compound	space group	case	method	remark	theoretical electronic gap between occupied and empty levels [eV]
orthorhombic In<sub>5</sub>GaAs<sub>3</sub>Sb<sub>3</sub>	Pmm2	-	HSE	-	0.090
monoclinic WMo<sub>4</sub>S<sub>8</sub>Se<sub>2</sub>	Cm	scandium-on-molybdenum substitution (site 3 of 4), on 1 of 12 sublattice sites	r²SCAN+D3(BJ)	-	0.000
monoclinic MnSb<sub>4</sub>Se<sub>7</sub>	C2/m	arsenic-on-selenium substitution (next to 1 Mn and 3 Sb), on 1 of 21 sublattice sites	GGA-PBEsol	not the ground state	0.000
tetragonal ordered HgS<sub>0.5</sub>Te<sub>0.5</sub>	I-42d	-	HSE	-	0.068